DFT results

tetragonal CrPtNi6 (P4/mmm, #123) by DFT (PBEsol) → volumetric mass density 11.23 g/cm^3, mean NN distance 2.453 Å, unit cell dimension a 3.538 Å, cell length c 7.074 Å, average distance from the Pt site to its 12 nearest neighbors 2.546 Å
cubic Au (Im-3m, #229) by r2SCAN meta-GGA → volumetric mass density 18.59 g/cm^3, unit cell dimension a 3.277 Å; vs experimental value: Au (native gold, Fm-3m): density = 19.3 g/cm³
cubic YFe2 (Fd-3m, #227) by DFT (PBEsol) → volumetric mass density 7.386 g/cm^3, mean NN distance 2.662 Å, unit cell dimension a 7.119 Å, average distance from the Fe site to its 6 nearest neighbors 2.517 Å; vs experimental value: a = 7.35 Å (MgCu2 type, X-ray diffraction)
monoclinic TaSn2S4Se2 (C2/m, #12) by r2SCAN+rVV10 → volumetric mass density 5.528 g/cm^3, mean NN distance 2.538 Å, unit cell dimension a 19.71 Å, b-axis lattice constant 3.594 Å, cell length c 5.975 Å, β (conventional cell) 90.28 °